Task: estimate the BEEF-vdW result for a (110) slab of Au₂AgZn (slab thickness of about 10 Å) (remark: doubtful).
Answer: density of states within about 0.2 eV of the Fermi level 0.221 states/eV per atom

Q: What does PBEsol give for a (10-10) slab of triiron aluminide (Fe₃Al) (film thickness ca. 9 Å, Miller–Bravais indices {10-10} in the hexagonal parent, Ni substitution at the outermost Fe positions)?
A: The density of states within about 0.2 eV of the Fermi level is 0.908 states/eV per atom, the spin polarisation near the Fermi level is -37.28 % and the largest spin moment on one atom is 2.327 μB.

Task: estimate the PBEsol result for the (100) surface plane of Nb₆VPd in I4/mmm (4.6 Å thick) (remark: doubtful).
Answer: density of states within about 0.2 eV of the Fermi level 1.304 states/eV per atom

Task: estimate the r²SCAN result for the (100) surface plane of HfWO₄ in Cmmm (6.8 Å thick).
Answer: density of states within about 0.2 eV of the Fermi level 0.313 states/eV per atom

Q: What does HSE06 give for the (100) surface plane of BaAu₂Ga₂ in I4/mmm (6.8 Å thick)?
A: The density of states within about 0.2 eV of the Fermi level is 0.466 states/eV per atom.

Q: What does PBEsol give for the (100) surface plane of chromium diphosphide (CrP₂) in C2/m (10.6 Å thick)?
A: The density of states within about 0.2 eV of the Fermi level is 0.467 states/eV per atom.

Task: estimate the r²SCAN result for the (100) surface plane of WMo₂O₆ in P4₂/mnm (7.4 Å thick).
Answer: density of states within about 0.2 eV of the Fermi level 0.415 states/eV per atom

Q: What does r2SCAN+SOC give for the (100) surface plane of Ta₄Ga₂C in Pbam (10.8 Å thick)?
A: The density of states within about 0.2 eV of the Fermi level is 0.663 states/eV per atom.

Task: estimate the r2SCAN+rVV10 result for the (100) surface of FeTi2Si2 in P4/mbm (6.0 Å film) (remark: doubtful).
Answer: density of states within about 0.2 eV of the Fermi level 0.638 states/eV per atom, spin polarisation near the Fermi level -16.10 % and largest spin moment on one atom 2.624 μB

Task: estimate the HISS result for Sc4HfAl2 in R-3m.
Answer: density of states within about 0.2 eV of the Fermi level 0.610 states/eV per atom

Task: estimate the PBEsol result for the (311) surface of VIr3 in Pm-3m (4.6 Å film) (remark: doubtful: this method may have relaxed the cell to another structure than the given one).
Answer: density of states within about 0.2 eV of the Fermi level 1.022 states/eV per atom

Task: estimate the r²SCAN result for the (110) surface plane of MoCo₈ in I4/mmm (15.8 Å thick).
Answer: density of states within about 0.2 eV of the Fermi level 0.925 states/eV per atom, spin polarisation near the Fermi level -22.51 % and largest spin moment on one atom 1.886 μB

Q: What does HSE06 give for the (10-10) surface of Mg3Rh2NiIn3 in P-62m (6.5 Å film)?
A: The density of states within about 0.2 eV of the Fermi level is 0.383 states/eV per atom.

Task: estimate the PBEsol result for the (110) surface plane of TiNb₂C₂ in C2/c (17.8 Å thick).
Answer: density of states within about 0.2 eV of the Fermi level 0.556 states/eV per atom

Task: estimate the LDA result for the (010) surface of Ti2Se3 in P21/m (3.5 Å film).
Answer: density of states within about 0.2 eV of the Fermi level 0.993 states/eV per atom

Q: What does PBEsol give for the (110) surface plane of SnTe₃ in P4/mmm (15.7 Å thick) (remark: doubtful)?
A: The density of states within about 0.2 eV of the Fermi level is 0.366 states/eV per atom.

Q: What does r2SCAN+SOC give for the (100) surface plane of Y₂ZrP₃ in I4/mmm (7.7 Å thick)?
A: The density of states within about 0.2 eV of the Fermi level is 0.305 states/eV per atom.

Task: estimate the LDA result for Co₂Sb₃ in R-3c.
Answer: density of states within about 0.2 eV of the Fermi level 0.818 states/eV per atom

Q: What does N12 give for the (001) surface plane of IrBiO₄ in P2₁/c (11.0 Å thick)?
A: The density of states within about 0.2 eV of the Fermi level is 0.621 states/eV per atom.

Task: estimate the rev-vdW-DF2 result for Hf2Nb2C3 in C2/m.
Answer: density of states within about 0.2 eV of the Fermi level 0.309 states/eV per atom

Q: What does r²SCAN give for the (010) surface plane of Nb₅Te in Cmmm (13.7 Å thick)?
A: The density of states within about 0.2 eV of the Fermi level is 0.876 states/eV per atom.

Task: estimate the LDA result for LuCuCoP2 in I-4m2.
Answer: density of states within about 0.2 eV of the Fermi level 0.307 states/eV per atom

Task: estimate the HSE06 result for the (001) surface of Nb2Te in C2/m (9.5 Å film).
Answer: density of states within about 0.2 eV of the Fermi level 0.248 states/eV per atom

Task: estimate the PBEsol result for the (001) surface plane of YZr₅Zn₆ in Immm (7.1 Å thick).
Answer: density of states within about 0.2 eV of the Fermi level 1.232 states/eV per atom